DFT results

- hexagonal MoN2(0001) surface [#194], outermost layer N, subsurface Mo: r2SCAN work function φ 6.8 eV
- MnP-type WP(1 0 0) surface, outermost layer P, subsurface W: r2SCAN work function φ 5.3 eV
- orthorhombic Ti3GaC(0 2 1) surface [#63], outermost layer Ga, subsurface a half-occupied layer of Ti and C: r2SCAN work function φ 4.3 eV
- orthorhombic Zr3PbO(0 1 0) surface [#63], outermost layer 2 Zr, subsurface Zr: r2SCAN work function φ 3.9 eV